compound & space group & case & method & remark & engineering shear strain γ$_{m}$ corresponding to the stress maximum [%] \\
\hline
cubic Be1 Te1 & F-43m, No. 216 & shear plane (111), shear direction [11-2], remaining stresses zero & RPBE & not checked against measurements; another distortion may set in much earlier & 45.5 \\
monoclinic Ni3 Sn4 & C2/m, No. 12 & Ni3Sn4-type structure, axes b < c < a, β = 105°, in shear on (001) along [010], other stresses relaxed & RPBE & not checked against measurements & 17.5 \\
tetragonal Al1 Ti1 & P4/mmm, No. 123 & L10 phase, relaxed shear along [11-2] on the (111) plane & RPBE & not checked against measurements; in r2SCAN an instability sets in before the peak & 21 \\
hexagonal Re & P6$_{3}$/mmc, No. 194 & shear plane (0001), shear direction [2-1-10], remaining stresses zero & DFT-PBEsol & not checked against measurements; in r2SCAN the structure is unstable, or nearly so, even before it's strained; earlier instabilities weren't tested & 14 \\
Si3N4 & P31c & α-Si3N4-type structure, in shear on (0001) along [11-20], other stresses relaxed & DFT-PBEsol & not checked against measurements; the indices depend on the axes' setting, which may be turned 180° about c from the usual one & 36.1 \\
hexagonal B1 N1 & P6$_{3}$/mmc, No. 194 & layered hexagonal, shear on the (10-10) plane toward [-12-10], all other stress components held at zero & rev-vdW-DF2 & not checked against measurements; in r2SCAN+rVV10 an instability sets in before the peak & 38.5 \\
cubic W & Pm-3n, No. 223 & A15 phase, pure shear stress on the (001) plane in the [010] direction & DFT-r2SCAN & not checked against measurements & 28 \\
SiO2 & P41212 & α-cristobalite structure, in shear on (011) along [100], other stresses relaxed & RPBE & not checked against measurements; in r2SCAN an instability sets in before the peak; the crystal gives way abruptly & 42 \\
cubic Fe & Im-3m, No. 229 & shear plane (123), shear direction [11-1], remaining stresses zero & DFT-PBEsol & not checked against measurements; functionals differ widely for this metal & 19.5 \\
hexagonal Be1 O1 & P6$_{3}$mc, No. 186 & B4 structure, fully relaxed (pure) shear in the (10-10)[-12-10] system & DFT-r2SCAN & not checked against measurements & 31.5 \\